Calculated properties

| Compound | Space group | Case | Theory | Remark | Result |
|---|---|---|---|---|---|
| aqueous half-reaction [CrO3Cl]⁻ + 2 H2O + 3 H⁺ + 3 e⁻ ⇌ [CrCl(OH)3(H2O)2]⁻ | - | - | ωB97M-V/C-PCM//B3LYP-D4 with no outer waters | the same calculation in ωB97M-V/SMD missed its lab check | standard reduction potential vs SHE 1.12 V |
| Zn-doped m-Hf₀.₅Zr₀.₅O₂ (P21/c), 9.38 cat% Zn, with 4.69% compensating O vacancies | - | stress-free, one quasi-random Zr15Hf14Zn3O61 cell | DFT (PBEsol) | - | mean static permittivity (at fixed strain) 19.2; lowest principal static permittivity (at fixed strain) 16.7; middle principal static permittivity (at fixed strain) 20.3; highest principal static permittivity (at fixed strain) 20.8 |
| Ni3Sn | P63/mmc | - | r2SCAN + Boltzmann transport | this method missed its lab check | electron mean free path at 295 K, as ρλ over the phonon-limited resistivity (along a) 11.5 nm; electron mean free path at 295 K, as ρλ over the phonon-limited resistivity (along c) 10.8 nm; current-weighted electron mean free path at 295 K (along a) 12.7 nm; current-weighted electron mean free path at 295 K (along c) 12.1 nm |
| Al | Fm3̄m | step running along the [011] direction on the (100) facet, unreconstructed, one layer high, from the vicinal (7 -1 1) surface with terraces 9.9 Å wide | RPBE on rescaled PBEsol geometries | such dipoles came out smaller than the few measured ones | step dipole moment per period (positive if it lowers the work function) 0.037 D |